Task: estimate the HSE06-D3(BJ)//r2SCAN+rVV10 result for the reaction SiH2Cl2(g) → SiHCl2* + H* (dissociative adsorption) at the two atoms of the upper terrace's last dimer (bare Si and bare Si) on H-covered Si(001)-(2×1) with rebonded SB step edges, apart from the reacting sites (4.73 nm² surface cell) (remark: r2SCAN+rVV10 missed its lab check on barriers).
Answer: Ea from the adsorbed state 0.18 eV, ΔETS with reactants at infinite separation as reference -0.29 eV, reverse activation barrier Ea(rev) 2.22 eV and energetic span of the reaction path (largest rise from any state to a later one) 0.18 eV